Calculated properties

According to SevenNet-0 (machine-learned potential), ordered In0.75Al0.25P0.5As0.5 in Cm has a formation enthalpy of -0.30 eV/atom.

At the LDA level, Fe2In3 in P-3m1 shows a formation enthalpy of 0.12 eV/atom.

According to MACE-MPA-0 (machine-learned potential), ScCo2Ga4 in R-3m has a formation enthalpy of -0.42 eV/atom.

According to HSE06, LiAgPb2Te2F2 in P-4m2 has a formation enthalpy of -1.24 eV/atom.

At the r²SCAN level, Au2CuIn in I-4m2 shows a formation enthalpy of -0.11 eV/atom.

According to PBEsol, BaCoBi2 in Cmcm (spins ferromagnetic) has a formation enthalpy of -0.37 eV/atom.

According to r²SCAN, Ti2Al3Ir3 in R-3m has a formation enthalpy of -0.73 eV/atom.

At the PBEsol level, USb2 in P4/nmm shows a formation enthalpy of -0.20 eV/atom. In the lab, it shows a formation enthalpy of -176 kJ/mol (298 K).

At the SCAN+rVV10 level, Hf6CSb in R-3 (remark: doubtful: it includes the strain energy of another functional's geometry) shows a formation enthalpy of -0.41 eV/atom.

According to r²SCAN, SrCdO2 in P4/mmm has a formation enthalpy of -2.09 eV/atom.

At the HSE06 level, Sr3Pd3Ga2Sn in Ima2 (remark: doubtful: it includes the strain energy of another functional's geometry) shows a formation enthalpy of -0.72 eV/atom.

According to HSE06, Pb7S3SeTe3 in R3m (remark: doubtful: it includes the strain energy of another functional's geometry) has a formation enthalpy of -0.50 eV/atom.

According to rev-vdW-DF2, BaFe2Sb4O14 in C2/c (remark: doubtful: it includes the strain energy of another functional's geometry) has a formation enthalpy of -1.42 eV/atom.

At the SevenNet-0 (machine-learned potential) level, PbLa2Se3 in P-3m1 shows a formation enthalpy of -1.53 eV/atom.

According to WC, Mg2AgAlSe4 in I-42m (remark: doubtful: it includes the strain energy of another functional's geometry) has a formation enthalpy of -0.92 eV/atom.

According to r2SCAN+SOC, Y2GeC in P63/mmc has a formation enthalpy of -0.63 eV/atom.

According to PBEsol, La2V2B3 in C2/m has a formation enthalpy of 0.01 eV/atom.

At the PET-OMat-S (machine-learned potential) level, GdCoGe3 in Cmmm shows a formation enthalpy of -0.53 eV/atom.

At the r2SCAN+rVV10 level, C10H2F4O2Se in P-1 (remark: doubtful: it includes the strain energy of another functional's geometry) shows a formation enthalpy of -0.44 eV/atom.

According to PBEsol, TaCo3 in P63/mmc has a formation enthalpy of -0.27 eV/atom.

At the r²SCAN level, TaCoIr in P63/mmc shows a formation enthalpy of -0.42 eV/atom.

At the WC level, Fe3Ni2 in I4/mmm (remark: doubtful: it includes the strain energy of another functional's geometry) shows a formation enthalpy of 0.02 eV/atom.

According to PBEsol, ordered SnS0.5Se0.125Te0.375 in C2/m (remark: doubtful: it includes the strain energy of another functional's geometry) has a formation enthalpy of -0.44 eV/atom.

At the PET-OMat-S (machine-learned potential) level, Ti4MnPd3 in P4/mmm shows a formation enthalpy of -0.51 eV/atom.

At the PBEsol level, CaGe4O4 in I41/amd (remark: doubtful: two programs disagree under PBEsol) shows a formation enthalpy of -0.72 eV/atom.

At the PET-MAD-S 1.6 (machine-learned potential) level, Ga2BiSb in Pmm2 shows a formation enthalpy of -0.13 eV/atom.

At the LDA level, Pd2AuAgSn4 in P-3m1 (remark: doubtful: it includes the strain energy of another functional's geometry) shows a formation enthalpy of -0.33 eV/atom.

At the LDA level, Nb2NiAs in P21/m (remark: doubtful: it includes the strain energy of another functional's geometry) shows a formation enthalpy of -0.52 eV/atom.

According to PBEsol, Ca3Ag2Al in P4/mmm has a formation enthalpy of -0.26 eV/atom.

At the PBEsol level, Pt3Zn4 in R-3m shows a formation enthalpy of -0.44 eV/atom.

According to optPBE-vdW, B4NP2As in P3m1 has a formation enthalpy of -0.12 eV/atom.

According to LAK, Ta3Cr5 in P4/mmm (remark: doubtful: it includes the strain energy of another functional's geometry) has a formation enthalpy of 0.37 eV/atom.